Calculated properties

crystal, symmetry, case, method, remark, result
"vacancy-compensated antipolar Pbca-Hf₀.₅Zr₀.₅O₂ (3.12 cation% Ga, 3.12 cation% Sc, 1.56% of O sites vacant)", -, "fully relaxed, single Hf₁₅Zr₁₅GaScO₆₃ SQS", r2SCAN+rVV10, not checked against measurements, "shortest cell edge in the pseudocubic setting 5.008 Å; intermediate edge length of the pseudocubic cell 5.068 Å; max(a_pc, b_pc, c_pc) 5.226 Å"
Ru(CH2CHCHCH2) adsorbed on Ru(0001), -, -, rev-vdW-DF2, -, net QTAIM charge on the adsorbate -0.20 e; work function change upon adsorption at one adsorbate per 1.02 nm² -0.85 eV; highest harmonic wavenumber of the adsorbate 3114 cm-1
low quartz (silicon dioxide), -, "complex of F replacing O and F replacing O (FO–FO), charge -1, spin 1/2, about C1 symmetry, nucleus: O with 2 Si at 1.60 to 1.61 Å, 3.31 Å from the atom with the most spin", DD-PBE0 on HSE06 geometries, this charge is never the stable one, isotropic hyperfine parameter a for ¹⁷O -24.4 MHz; b(¹⁷O) in A∥ = a + 2b -2.12 MHz; ¹⁷O quadrupole coupling constant -5.83 MHz; atomic spin population (Voronoi partitioning) 0.041 electrons
rutile TiO2, -, "(110) film at -1% biaxial strain, space group Imma", DD-PBE0 on r2SCAN+rVV10 geometries, not checked against measurements, calculated energy band gap 3.1 eV
"La-substituted rutile TiO₂ (16-f.u. supercell, 2 La_Ti, 1 oxygen vacancy)", -, "lowest-energy configuration found, relaxed to zero stress, space group P1, ideal rutile axes with a ≤ b, single domain at 0 K and constant strain", DFT-PBEsol, the same calculation in r2SCAN+rVV10 missed its lab check; the rutile cell is partly reconstructed; the rutile cell can't hold a distortion that may lower it; undoped rutile TiO2 comes out much too soft, mean static relative permittivity 70.9; ε_a(0) 56.2; static relative permittivity along the b axis 73.4; static permittivity ε_c 83.2
cobalt disilicide, "Fm3̄m, no. 225", "C1 (fluorite) structure, fully relaxed tensile deformation in the [100] direction", RPBE, past the first instability in r2SCAN, true axial stress σ_t under 30% tensile strain 25.9 GPa; true axial stress σ_t under 32.5% tensile strain 27.8 GPa; true axial stress σ_t under 35% tensile strain 29.5 GPa; true axial stress σ_t under 37.5% tensile strain 30.8 GPa; true axial stress σ_t under 40% tensile strain 31.9 GPa; true axial stress σ_t under 42.5% tensile strain 32.8 GPa
"In-Ga-Zn oxide (amorphous, 3:1:1 metal atomic ratio)", -, "In atom (bonded to 5 O; to 6 O without the defect; 3.54 Å from the defect) at an O vacancy (charge +2; the missing O was bonded to 2 In, 1 Ga and 1 Zn; nearest metals Zn at 2.1 Å, In at 2.5 Å, In at 2.5 Å, Ga at 2.7 Å and In at 3.5 Å)", DFT-r2SCAN, "not checked against measurements; a learned potential made the glass; includes a lasting rearrangement of the glass; without the cell's charged background, about 0.2 eV higher per unit of positive charge; with the core hole its sign may differ", "In 1s binding energy shift without final-state effects, relative to the In average in the defect-free film 0.40 eV; initial-state In 1s core-level binding energy shift relative to the same atom in the defect-free structure 0.33 eV"
rs-MgO, -, "stress-free, space group Fm-3m, pseudocubic axes a ≤ b ≤ c", DFT-PBEsol, the same calculation in r2SCAN+rVV10 missed its lab check, "soft-mode wavenumber along a 391 cm-1; soft TO mode frequency for E ∥ b 391 cm-1; ω_soft (E ∥ c) 391 cm-1; ratio of the soft-mode dielectric strength to the ionic permittivity along a 1; relative weight of the soft mode in the phonon part of the permittivity (E ∥ b) 1; soft-mode fraction of the ionic dielectric tensor component ε_ion,cc 1"
elemental silicon-I, -, substitutional Cu dopant (CuSi), DD-RSH-CAM, -, minimum Cu–Si interatomic distance in charge state +1 2.32 Å; copper displacement from the lattice site in the +1 charge state 0.16 Å; minimum Cu–Si interatomic distance in charge state 0 2.30 Å; copper displacement from the lattice site in the 0 charge state 0.10 Å; minimum Cu–Si interatomic distance in charge state -1 2.26 Å; copper displacement from the lattice site in the -1 charge state 0.06 Å
an extra Cu atom in amorphous Ge2As3Se5, -, "charge +1, Fermi level at mid-gap, mean over cells' lowest sites", r2SCAN+rVV10 on r2SCAN geometries, not checked against measurements; a learned potential made the glass; the guest binds to a flaw of the glass in some cells, incorporation energy with respect to bulk Cu 0.09 eV; solution energy with a gas-phase Cu atom as reference -4.04 eV
adsorbed CH₂CHNCH₂ on Si-terminated NiSi₂(111), -, -, rev-vdW-DF2, -, "ΔE_ZPE,ads 0.06 eV; net QTAIM charge on the adsorbate -1.17 e; work function change upon adsorption at one adsorbate per 1.15 nm² -0.22 eV; highest harmonic wavenumber of the adsorbate 3044 cm-1"
copper dialuminide, "I4/mcm, no. 140", "N interstitial (Nᵢ), p(NH₃) = p(H₂) = 1 bar, assuming no compound formation", PBEsol on rescaled r2SCAN geometries, "not checked against measurements; beyond the dilute limit, so only a formal value", base-10 logarithm of the solid solubility of nitrogen at 100 °C in atoms per matrix atom 5.7; base-10 logarithm of the solid solubility of nitrogen at 400 °C in atoms per matrix atom 3.4; base-10 logarithm of the solid solubility of nitrogen at 800 °C in atoms per matrix atom 2.6
H-terminated GaN(0001)-(2×2) with N adatoms, -, "reaction GeH4(g) + H* → GeH3* + H2(g) (exchange with a surface group; the molecule's H atom bonds to the surface group's H atom, and the rest of the molecule stays on the surface) at a surface N adatom, 1.05 nm² simulation cell", r2SCAN+rVV10, -, "ZPE shift of the forward reaction barrier, from the adsorbed state -0.02 eV; ZPE contribution to the saddle-point energy relative to the separated reactants 0.00 eV; zero-point energy correction to the adsorption energy before reaction 0.02 eV; difference in zero-point energy between the separated products and the separated reactants (products minus reactants) -0.18 eV"
the reaction Me-amd* → CH3NC(CH3)NCH2* + H* on Ni-terminated δ-Ni2Si(100) (axes b < a < c), -, "Me-amd: N,N'-dimethylacetamidinate", RPBE//rev-vdW-DF2, not checked against measurements, "energy change of the surface reaction, each species adsorbed on its own 0.27 eV"
V_O in a-In-Zn-O (In:Zn = 1:5), -, "structure 1, 150 atoms per cell", HSE06 (relaxed in HSE06) + transition-state theory with r2SCAN prefactors, a learned potential made the glass; not checked against measurements; corrected for the glass's own relaxation, "defect diffusivity at 100 °C in charge state +2, as log10(D in cm²/s) -16.1; defect diffusivity at 200 °C in charge state +2, as log10(D in cm²/s) -12.9; defect diffusivity at 300 °C in charge state +2, as log10(D in cm²/s) -10.7; defect diffusivity at 400 °C in charge state +2, as log10(D in cm²/s) -9.2"
Al(CH3)ClF adsorbed on Al/Ir-terminated IrAl(110), -, -, optB88-vdW//rev-vdW-DF2, the same calculation in rev-vdW-DF2 missed its lab check on binding energies, harmonic Gibbs free energy of adsorption at 10 Pa and 200 °C -0.70 eV; harmonic Gibbs free energy of adsorption at 10 Pa and 300 °C -0.42 eV; harmonic Gibbs free energy of adsorption at 10 Pa and 400 °C -0.15 eV
the reaction TiBr4* → TiBr3* + Br* on Si-terminated C54-TiSi2(111) precovered with 17.6 Ti per nm², -, 1.36 nm² cell, harmonic transition-state theory on r2SCAN+rVV10//rev-vdW-DF2, "the same calculation in rev-vdW-DF2 missed its lab check on clean surfaces' barriers; may include the slab's own magnetism; may be too fast, as any rise to the separated fragments isn't counted", log10 of the reaction probability per incident gas molecule at 300 °C 0.0
CCCHCHCHO/Cu(111), -, -, rev-vdW-DF2, -, net QTAIM charge on the adsorbate -0.79 e; work function change upon adsorption at one adsorbate per 0.9 nm² -0.78 eV; highest harmonic wavenumber of the adsorbate 3099 cm-1
hydroxylated α-Al₂O₃(0001) with 15.3 bridging OH/nm², -, "reaction O-H* + AlMe2(OiPr) → O-AlMe(OiPr)* + CH4 (first ligand exchange), 1.37 nm² simulation cell", rev-vdW-DF2//r2SCAN+rVV10, not checked against measurements, "adsorption energy before reaction (negative if bound) -1.99 eV; ΔE_rxn from the separated reactants to the separated products -2.43 eV; overall reaction energy at the best site found, separated reactants to separated products -2.82 eV; energy of reaction from isolated reactants to adsorbed products, before any product desorbs -2.59 eV; desorption energy E_des (gaseous product) 0.16 eV"
F_O defect in amorphous InGaZnO₄ with a low mass density of 5.24 g cm⁻³, -, "on a host O site, original nearest neighbours Ga (1.86 Å), Ga (1.88 Å) and Zn (2.04 Å)", DD-PBE0, a learned potential made the glass; not checked against measurements; one site in one model, "O-vacancy filling reaction energy vs. ½F₂ (q_empty = 0, q_filled = +1, E_F at CBM, favorable below zero) -4.33 eV; O-vacancy filling reaction energy vs. ½F₂ (q_empty = +2, q_filled = +1, E_F at CBM, favorable below zero) -4.89 eV"
gas-phase dissociative electron attachment e⁻ + MoCl4(PMe3)2 → MoCl3(PMe3)2⁻ + Cl, -, -, PBE0-D3(BJ)//ωB97X-D3(BJ), not checked against measurements, thermodynamic threshold (T = 0 K) 1.57 eV
isolated neutral B–Sc atom pair, -, lowest-energy spin-unrestricted solution found, scalar-relativistic r2SCAN, -, ⟨S**2⟩ at r = 0.8 Å 0.00; ⟨S**2⟩ at r = 0.9 Å 0.00; ⟨S**2⟩ at r = 1 Å 0.00; ⟨S**2⟩ at r = 1.1 Å 0.00; ⟨S**2⟩ at r = 1.2 Å 0.00; ⟨S**2⟩ at r = 1.3 Å 0.00
hafnon (hafnium orthosilicate), -, "H interstitial (Hᵢ), charge +1, C1 symmetry, atom: the defect's H, with 1 O and 1 Hf as neighbours", DFT-r2SCAN, -, "highest single-atom vibrational wavenumber with all other atoms frozen 3095 cm-1; single-atom vibrational frequency along the axis of intermediate stiffness with all other atoms frozen 1211 cm-1; ν̃_E (softest axis, all other atoms fixed) 787 cm-1"
reaction ScBr₃(g) + Si₂H₆(g) → Sc(SiH₃)Br₂(g) + SiH₃Br(g), -, -, ωB97X-D3(BJ), -, activation entropy ΔS‡ at 298 K and 1 bar for the singlet pathway from isolated reactants -162.0 J/(mol K); zero-point energy correction to the activation enthalpy from separated reactants (singlet pathway) 4.2 kJ mol⁻¹